Simulation summary

[r2SCAN with spin–orbit coupling] monoclinic VAu (C2/m, monoclinic): V orbital magnetic moment (spin quantization axis along [1 0 −0.28]) = -0.011 μ_B, Au orbital magnetic moment (spin quantization axis along [1 0 −0.28]) = 0.001 μ_B, V orbital magnetic moment (spin quantization axis along [1 0 0.83]) = 0.001 μ_B, Au orbital magnetic moment (spin quantization axis along [1 0 0.83]) = 0.002 μ_B
[r2SCAN with spin–orbit coupling] tetragonal CrMn₄Al₃ (P4/mmm, tetragonal): orbital moment μ_L of Cr for spins parallel to the c axis = -0.014 μ_B, Cr orbital magnetic moment (spin quantization axis along a) = -0.014 μ_B